Q: What does SevenNet-l3i5 (machine-learned potential) give for a 2D sheet of Pb8S4Te3Se?
A: The E_mix (reference: Pb2SSe and Pb2STe sheets of the same type) is -1.161 meV atom⁻¹.